Computed values

CsClF (110) [#139], 12.0 Å thick film; r2SCAN+SOC; electron affinity 2.67 eV
silver astatide (AgAt) [#216], (110) face, 9.4 Å thick film; PBEsol; electron affinity 3.99 eV
MgPb2SSe2 [P3m1], (11-20) surface, 8.2 Å film; r2SCAN; electron affinity 3.18 eV
InScO3 (11-20) [#160], 5.1 Å thick film; HSE06; electron affinity 3.54 eV
rubidium trichlorostannate (RbSnCl3) [#11], (100) face, 16.5 Å thick film; PBEsol; electron affinity 2.82 eV
TaAlN2 [P3m1], (11-20) surface, 4.7 Å film; TASK; electron affinity 2.33 eV
Cd2SPo (110) [#122], 8.9 Å thick film; MS0; electron affinity 4.09 eV
Cs2Al2P2S (010) [#12], 7.9 Å thick film; PBEsol; electron affinity 2.32 eV
AsSeCl [#12], 2D sheet, layer count 3; HSE06+D3; electron affinity 4.69 eV
PbGeTeO6 (11-20) [#149], 5.1 Å thick film; PBEsol; electron affinity 4.13 eV
scandium sesquitelluride (Sc2Te3) [#71], (010) face, 8.7 Å thick film; BEEF-vdW; electron affinity 4.54 eV
Li2O [P42/mnm], (001) surface, 9.2 Å film; PBEsol; electron affinity 1.80 eV
Li2BaSiTe4 (100) [#121], 11.2 Å thick film; HSEsol; electron affinity 4.04 eV
InSiTe3, neutral Te vacancy in a sheet, 30-atom cell; LDA (remark: doubtful); electron affinity 4.60 eV
AuGaS2 (010) [#9], 4.2 Å thick film; HISS; electron affinity 3.50 eV
lutetium orthoaluminate (LuAlO3) [#62], (001) face, 7.6 Å thick film; r2SCAN; electron affinity 2.49 eV